Computed values

r2SCAN+rVV10 predicts that the ligand transfer F* + In(CH3)3 → CH3* + InF(CH3)2, which hands CH3 to a top Hf atom (originally bonded to 5 F and 3 O) on fluorinated (-111) surface of monoclinic HfO2 with 18.3 F atoms per nm² (1.31 nm² cell) (remark: the starting site has a lower form; the surface is metastable, as it has a lower form) has a zero-point energy contribution to the activation energy from the adsorbed state of 0.04 eV, a change in zero-point energy from the separated reactants to the transition state of 0.07 eV, a zero-point energy contribution to the adsorption energy prior to reaction of 0.03 eV and a zero-point correction to ΔEr, non-interacting reactants to non-interacting products of 0.01 eV.
HSE06 on r2SCAN geometries predicts that an O atom (bonded to 2 In, 1 Ga and 1 Zn; 2.94 Å from the defect) at an O vacancy with one H 2.3 Å away (charge -1; as H on metal; the missing O was bonded to 3 In and 1 Ga; the metals nearest to the vacant site are In at 1.9 Å, In at 1.9 Å, Ga at 2.1 Å, In at 2.6 Å and Ga at 3.6 Å) in amorphous InGaZnO4 (remark: such values missed their lab check; a learned potential made the glass; it may ionize in a larger cell; metals trap two of the electrons, and in HSE06 such forms are almost never as stable as charge +1) has a C_Q (e²qQ/h) of ¹⁷O of 3.78 MHz.
HSE06 ΔSCF predicts that an O atom (bonded to 2 Ge at 1.76 Å with an angle of 125°; 4.2 Å from the defect's centre; 5.0 Å into the amorphous GeO2 from the interface) at a Ge dangling bond (backed by three O) (charge -1; 3.4 Å into the amorphous GeO2 from the interface) in a stack of GeO2/Ge(001) stack (remark: atoms' shifts narrowly missed their lab check; one small model of the interface) has a ΔBE (O 1s, same atom, with defect minus without) of -0.45 eV.
ωB97M-V/SMD//B3LYP-D4 gives HF-induced splitting of Ga(OH)2(H2O)-AsH2 (GaAs model cluster) at its Ga–As bond under aqueous conditions (1 further explicit water, etchant at 1 mol/L, a path on which the metal first binds the new group) (remark: this method missed its lab check; the metal has fewer neighbors than in many solids, so may react far more easily than its film; the metal may hold too few waters; ωB97M-V's barriers on metals are below measured ones) an effective activation Gibbs energy at 25 °C (maximum rise above the lowest preceding minimum, reactants included) of 75.7 kJ/mol and a base-10 logarithm of the per-bond Eyring rate in s⁻¹ at 25 °C and an etchant concentration of 1 mol L⁻¹ of -0.5.
G0W0@ωB97X-D3(BJ)//ωB97X-D3(BJ) gives gaseous SiH(SiH3)2 (name: hydridobis(silyl)silicon) (remark: not checked against measurements) an ionisation energy of occupied level 1, counted from the highest, degenerate levels grouped of 8.2 eV, an ionisation energy of occupied level 2, counted from the highest, degenerate levels grouped of 10.2 eV, an ionisation energy of occupied level 3, counted from the highest, degenerate levels grouped of 10.5 eV, an ionisation energy of occupied level 4, counted from the highest, degenerate levels grouped of 11.6 eV, an ionisation energy of occupied level 5, counted from the highest, degenerate levels grouped of 12.7 eV and an ionisation energy of occupied level 6, counted from the highest, degenerate levels grouped of 13.0 eV.
r2SCAN predicts that O diffusion along the Σ9 (221)[1-10] symmetric tilt grain boundary in bcc W (remark: this method missed its lab check) has an oxygen interstitial migration energy in the [1-10] direction of 1.55 eV and an oxygen interstitial migration energy in the [11-4] direction of 1.55 eV.
DD-RSH-CAM gives substitutional B on the Bi site in alpha-bismuth selenide a shortest B–Se bond length, q = 0 of 1.96 Å and a B displacement from the ideal lattice site, charge state 0 of 1.13 Å.
r2SCAN+rVV10 predicts that the etch step *OH + *OH → *O + H2O(g) (H2O forming from OH and a neighbouring OH; once the site has reacted with 2 HF) on Al2O3(1-102) (α phase, clean surface) (1.22 nm² cell) (remark: not checked against measurements; the initial surface may have a lower form; the product is barely a minimum) has a ΔEr with products still adsorbed of 1.64 eV.
PBEsol on r2SCAN+rVV10 geometries predicts that a perovskite cell of 8 CaTiO3 units with co-substitution of 4 Ca by Na and 4 Ti by Nb (one quasi-random cell, stress-free, space group P1, pseudocubic axes a ≤ b ≤ c) (remark: this method missed its lab check) has an ε∞,aa of 5.98, an ion-clamped dielectric constant along b of 5.88 and an ε∞ along c of 5.80.
rev-vdW-DF2 gives loss of the CF3C(O)CC(CF3)O ligand from adsorbed Cu(CF3C(O)CC(CF3)O), leaving Cu* and CF3C(O)CC(CF3)O* on Al/Cu-terminated θ-CuAl2(101) (remark: this method missed its lab check; an earlier saddle may be higher) an Ea from the adsorbed reactant of 0.35 eV.
r2SCAN with half a core hole predicts that an O atom (neighbours Ga at 1.84 Å (which has 4 O), Ga at 1.88 Å (4 O), In at 2.15 Å (6 O)) in amorphous In-Ga-Zn-O (In:Ga:Zn = 1:4:1) (defect-free, quenched sample 8, 1 eV broadening, energy scale calibrated to ZnO's measured peak) (remark: such values missed their lab check; a learned potential made the glass) has an oxygen K-edge XAS onset (0.25 Mb cross-section threshold) of 532.54 eV, a center of gravity of the O K-edge absorption from 528 to 548 eV of 539.02 eV, an O K-edge XAS peak position (1st of 2 peaks) of 534.6 eV and an O K-edge NEXAFS peak energy (2nd peak out of 2) of 538.5 eV.
PBEsol gives (K,Nb)-substituted perovskite CaTiO3 with 4 K_Ca and 4 Nb_Ti in a 8-f.u. cell (one quasi-random cell, stress-free, space group P1, pseudocubic axes a ≤ b ≤ c) (remark: not checked against measurements; the perovskite cell's tilts and polarity may come from its cation order) a max. cell-angle deviation from 90° of 0.1 °.
ωB97M-V/SMD//B3LYP-D4 gives the wet-chemical oxidation of the Si-H bond in a SiH(SiH3)2-H cluster representing silicon by aqueous HO2⁻ (2 further explicit waters, etchant at 1 mol/L, multistep oxidation) (remark: this method missed its lab check) a Gibbs energy change ΔG for forming the prereaction complex from the separated reactants at 25 °C of 28.2 kJ/mol, a Gibbs energy of activation Δ‡G for TS1 measured from the isolated reactants (formation of the Si-O bond, 25 °C) of 31.9 kJ/mol, a G_rel of the intermediate (adduct, 25 °C, separated reactants as reference) of 26.6 kJ/mol and a G(product complex) − G(separated reactants) at 25 °C of -408.9 kJ/mol.
r2SCAN on r2SCAN+rVV10 geometries gives a C atom (bonded to 2 C and N) of intact adsorbed aniline on a-Ta2O5 (4.7 OH/nm²) (coverage 0.79 per nm²) (remark: one small patch, and a learned potential made the glass; the surface is metastable, as it has a lower form) an atoms-in-molecules (AIM) charge on C in the ground state of 0.26 e, a Bader charge on core-ionised C, counting the hole's positive charge of -0.85 e and a Bader electrons gained by the adsorbate upon core-hole creation (overestimates the charge transfer) of 0.11.
RPBE//rev-vdW-DF2 predicts that the reaction MoCp(CO)2(NO)* → Mo(CO)2(NO)* + (Cp)* on Mo(110) precovered with 6.8 O per nm² (1.75 nm² cell) (remark: an adsorbed state may be short-lived; DFT didn't follow the whole path; the saddle is mainly another motion than the bond's breaking) has an Ea from the adsorbed reactant of 3.75 eV.
PBEsol + non-self-consistent spin-orbit coupling on rescaled r2SCAN geometries gives a free-standing (112) slab, 0.81 nm thick, of diplatinum silicide (I4/mmm) (4 atomic layers, 300 K, current along [11-1]) (remark: not checked against measurements) a width-normalized ballistic conductance at ΔEF = -0.2 eV of 7.76 G₀/nm, a width-normalized ballistic conductance at ΔEF = -0.1 eV of 8.66 G₀/nm, a width-normalized ballistic conductance at ΔEF = +0.1 eV of 7.08 G₀/nm and a width-normalized ballistic conductance at ΔEF = +0.2 eV of 6.77 G₀/nm.
LAK with a full core hole on r2SCAN geometries predicts that an O atom (neighbours Ga at 1.80 Å (which has 4 O), Ga at 1.84 Å (4 O), Ga at 2.10 Å (5 O); 2.5 Å from the defect) at an O vacancy (charge 0; the missing O was bonded to 4 Ga; nearest metals Ga at 1.2 Å, Ga at 1.7 Å, Ga at 2.2 Å, Ga at 2.5 Å and Ga at 3.5 Å) in amorphous Ga2O3 (1 eV broadening, energy scale calibrated to ZnO's measured peak) (remark: such values missed their lab check; a learned potential made the glass) has an E_peak (O K-edge XAS, peak 5 of 5) of 546.7 eV.
DD-PBE0 on HSE06 geometries predicts that a Si–Si defect pair (Si_B–Si_B) in cubic boron nitride (charge +1, spin 1/2, about C2v symmetry, nucleus: Si with 4 N at 1.70 to 1.73 Å, part of the defect and with the most spin, mean of 2 alike) (remark: the isotropic part lacks core polarization) has an isotropic HFCC of ²⁹Si of -61.1 MHz and a ²⁹Si dipolar hyperfine coupling T (A∥ = a_iso + 2T) of -23.5 MHz.
r2SCAN gives the Ru (20-21)[1-210] STGB (hcp) (pulled along its normal at 0 K with the lateral lattice held, 44-site bicrystal 2.7 Å across at its narrowest with boundaries 13 Å apart, 450 eV cutoff, strain counted from the clean bicrystal's length) a most-stretched Ru–Ru bond length at 0% strain of 2.80 Å and a centre-to-nearest-nucleus radius of the biggest void at 0% elongation of 2.0 Å.
a mean-field microkinetic model on r2SCAN+rVV10//rev-vdW-DF2 (worse than guessing on published processes) gives thermal atomic layer deposition of Ti5Si3 from TiCl4 followed by SiH4 on the mixed Si/Ti-terminated Ti5Si3(0001) surface (doses: 10 Pa for 2 s then 100 Pa for 10 s, with 5 s purges) (remark: this model missed its lab check; some by-products' volatility is assumed; no growth of Ti5Si3; that may be false, as this functional puts deposition too far uphill) a net growth per cycle (GPC) of Si at 200 °C of 0.0089 atoms/nm² and a net growth per cycle (GPC) of Ti at 200 °C of 0.00 atoms/nm².
r2SCAN gives a Zn atom (neighbours O at 1.95, 2.01, 2.03 and 2.15 Å; nearest metal Zn at 2.73 Å; 5.11 Å from the defect) at an O vacancy holding one H (charge 0; as H on metal; the missing O was bonded to 2 Ga and 1 Zn; nearest metals Ga at 1.7 Å, Zn at 2.0 Å, Ga at 2.9 Å, Zn at 3.0 Å and Zn at 3.3 Å) in amorphous Ga-Zn oxide (Ga:Zn = 1:5) (remark: a learned potential made the glass; it may ionize in a larger cell; this form is never the stable one in HSE06) a site-projected s spin magnetisation (PAW sphere) of 0.004 electrons, an atomic p spin population (PAW sphere) of 0.002 electrons and a nd↑ − nd↓ in the atom's PAW sphere of 0.000 electrons.
DD-RSH-CAM gives substitutional Au on the Al site in Al7BN8 (Cm) (an ordered alloy, on the 4b site with 4 N neighbours at a mean 1.90 Å) a shortest Au–N bond length, q = -2 of 2.10 Å and an Au displacement from the ideal lattice site, charge state -2 of 0.49 Å.
HSE06-D3(BJ)//r2SCAN+rVV10 with a ωB97M-V cluster correction gives the etch step (*O)SiF3 + HF(g) + MeOH(g) → *OH + CH3OH(g) + SiF4(g) (HF breaking the last Si-O back bond, with MeOH as the proton's relay; once the site has reacted with 2 HF) on a-SiO2 (4.1 OH/nm²) (at the Si that starts bonded to F at 1.56, F at 1.57, F at 1.57 and O at 1.60 Å, whose 1.60 Å bond breaks, 1.45 nm² cell) (remark: r2SCAN+rVV10 missed its lab check on barriers; a better way to the gas may need less; a higher saddle may lie on the way; a lower path may exist; one patch of a glass that a learned potential made; one site of one small amorphous model; the saddle covers only a later part of the step; the surface is metastable, as it has a lower form) an overall energy barrier (largest increase from any state to a subsequent one, including desorption) of 1.46 eV.
PBE0-D3(BJ) on r2SCAN+rVV10 geometries gives the reaction Sn-O + H2O → Sn-OH + H-O of one molecule with one Sn-O bond in a-ZnSnO3 (at one 2.03 Å bond picked as typical, with the attacked Sn bonded to 6 O, and the leaving O to 1 Zn and 2 Sn at angles of 106° and 128° to the bond) (remark: a learned potential made the glass) a computed Eg (Γ point, unreacted cell without the molecule) of 3.16 eV.
r2SCAN+rVV10 predicts that the reaction Ge-O + HCl → Ge-Cl + H-O of one molecule with one Ge-O bond in a-GeO2 (at one 1.74 Å bond picked as typical, with the attacked Ge bonded to 4 O, and the leaving O to 2 Ge at an angle of 126° to the bond) (remark: barely checked against measurements; a learned potential made the glass; probably about 0.2 eV too low, to judge by coupled cluster on molecules; the highest of 2 saddles; the attacked bond doesn't fully break) has a relative TS energy ΔETS (w.r.t. the gas-phase reactant and guest-free glass) of 0.63 eV and an ETS − E(lowest state of the molecule beside the bond) of 0.83 eV.
r2SCAN+rVV10 predicts that a free-standing (0001) film of 6 cation layers cut from wurtzite (P63mc) GaN (2×2 cell, with 1 × (Cl⁻ added on the positive face and H⁺ added on the negative face) per 35 Å² cell) (remark: not checked against measurements; without spin, though a triplet is lower in r2SCAN+rVV10; it may have no barrier to the lower form; only metastable) has a bulk-normalized polar displacement at the slab center (component along the bulk polarization) of 89 %, a magnitude of the cation off-centring relative to the anions, parallel to the surface, at the centre of the film of 0.000 Å and a polar displacement Δz (cation minus anion) in the central layers of the slab, toward the positive surface of 0.571 Å.
PBEsol on r2SCAN+rVV10 geometries gives a free-standing (112) slab of tetragonal (P42/nmc) Hf0.5Zr0.5O2 with 8 cation layers (indexed on a 3.6 × 3.6 × 5.2 Å cell, Hf and Zr in alternate planes, at -1.5% biaxial strain, bare) (remark: not checked against measurements) an absolute vacuum-level difference between the two surfaces of 0.00 eV.
HSE06 on r2SCAN geometries gives an O atom (bonded to 3 In; 3.09 Å from the defect) at an O vacancy holding two H (charge 0; as two H on metals; the missing O was bonded to 2 In, 1 Ga and 1 Zn; nearest metals In at 2.0 Å, In at 2.2 Å, Ga at 2.3 Å, Zn at 2.8 Å and Ga at 3.3 Å) in amorphous In-Ga-Zn-O (In:Ga:Zn = 3:1:2) (remark: such values missed their lab check; a learned potential made the glass; includes a lasting rearrangement of the glass) a C_Q (e²qQ/h) of ¹⁷O of 4.56 MHz.
r2SCAN with HSE06 band edges gives substitutional Pd on the Ti site in tetragonal perovskite barium titanate (with the pure elements as reservoirs) (remark: the perfect host is probably unstable at 0 K; not checked against measurements) a defect formation energy with EF halfway between the VBM and CBM of 9.06 eV and a ground-state defect charge for EF − EV = Eg/2 of 0.00 e.
r2SCAN+rVV10 gives C substituting for Se beside an empty Se site in the other Se sublayer of an unsupported 2H-MoSe2 monolayer (remark: not checked against measurements) a complex binding energy (energy released on pairing) for neutral pair from neutral constituents of 1.34 eV.
r2SCAN+rVV10 gives the ligand transfer F* + Hacac → acac* + HF, which hands acac to the added Ga atom (originally bonded to 6 F) on GaF3(01-12) plus one GaF3 unit (2.01 nm² cell) (remark: the product has a lower form) a bond distance of the new O–Ga bond in the final state of 1.86 Å.
r2SCAN predicts that a Zn atom (bonded to 3 O; to 4 O without the defect; 1.74 Å from the defect) at an O vacancy (charge 0; the missing O was bonded to 1 In, 1 Ga and 2 Zn; nearest metals Ga at 1.6 Å, Zn at 1.7 Å, In at 2.1 Å, Zn at 2.6 Å and Ga at 3.3 Å) in amorphous In-Ga-Zn-O (In:Ga:Zn = 1:1:4) (remark: not checked against measurements; a learned potential made the glass; with the core hole its sign may differ) has a Zn 1s binding energy shift in the initial-state approximation, relative to the Zn mean in the pristine film of 0.69 eV and a defect-induced initial-state shift in the Zn 1s binding energy of the same atom of 0.65 eV.